Computed values

Crystal, System, Functional, Remark, Result
a-SiO2 (4.1 OH/nm²), "reaction [C4H9O3P]H* + Hf(MeCp)2Me(OMe) → [C4H9O3P]Hf(MeCp)2(OMe)* + CH4 (Hf(MeCp)2Me(OMe) = methoxo(methyl)bis(methylcyclopentadienyl)hafnium) at a full inhibitor layer of butylphosphonic acid (bound by BuPO3H2 + OH* → PC4H10O3* + H2O; 3.4 per nm²), less one molecule per cell,, 1.45 nm² cell", HSE06-D3(BJ)//r2SCAN+rVV10, "not checked against measurements; from a constrained structure, not a true saddle; one patch of a glass that a learned potential made; the slab has a lower form; the true top may be higher", ETS relative to the separated reactants -0.22 eV; reaction barrier from the adsorbed state 0.78 eV
bare (0001) face of ruthenium, "reaction Hf(OiPr)4 → C12H27HfO4* + H* (by C-H scission; Hf(OiPr)4 = tetraisopropoxohafnium) at a full inhibitor layer of (dimethylamino)trimethylsilane (bound by SiMe3(NMe2) → SiC5H14N* + ½ H2; 1.9 per nm²), less one molecule per cell,, 1.57 nm² cell", optB88-vdW//r2SCAN+rVV10, not checked against measurements, "ETS relative to the separated reactants -1.11 eV; reaction barrier from the adsorbed state 0.85 eV; TS energy on the inhibited surface relative to that on the uninhibited surface, each at its best site 1.02 eV; reaction energy from the separated reactants to the adsorbed products -1.86 eV"